Y7ScO12 (C2/c) was studied in HSE06, where its computed direct gap E_g^dir equals 5.54 eV. Within HSE06, Ag4SiO4 (#86) is found to have a computed direct gap E_g^dir of 2.41 eV and a computed band gap with SOC of 1.84 eV.